Calculated properties

* free-standing HfO₂ slab (parent phase: monoclinic P21/c, orientation: (001), cation layers: 6), NH₃ coverage of 1 per 26 Å² on each side: r2SCAN+rVV10 (remark: not checked against measurements; sensitive to the arrangement of H) ⟨d(OH–cation)⟩ for OH shared by 2 cations (lower-vacuum-level surface) 2.16 Å, average partial charge (Bader) on OH attached to 2 cations on the face where the vacuum level is lower -0.69 e
* freestanding Hf₀.₅Zr₀.₅O₂ membrane with (111) faces and 3 cation layers, derived from the polar oIII polymorph (Pca2_1), polar axis along c, alternating Hf and Zr planes, 4 H₂O adsorbed on each surface and 1 H⁺ transferred from the positive to the negative surface per 45 Å² cell: r2SCAN+rVV10 (remark: not checked against measurements) average M–(μ_2-OH) bond length at the P− surface 2.22 Å, average net Bader charge of 2-fold cation-coordinated OH at the negative polar surface -0.70 e, mean Bader charge of H2O bound to no cations (at the polarization's negative face) -0.02 e, d_avg(H₂O–cation) for 1-coordinate H₂O at the negative polar surface 2.34 Å, mean Bader charge on H₂O bonded to 1 cation at the negative polar face 0.00 e
* free-standing ZrO₂ slab (parent phase: monoclinic P21/c, orientation: (1̄11), cation layers: 6), H₂O coverage of 2 per 44 Å² on each side: r2SCAN+rVV10 (remark: not checked against measurements) mean metal–ligand bond length of surface OH species attached to 2 metal centres 2.21 Å, average q_Bader of surface OH bound to 2 cations -0.70 e, ⟨M–H₂O⟩ bond length for surface H₂O on 1 metal center 2.31 Å, average net charge from Bader analysis of surface H₂O coordinated to 1 metal center 0.01 e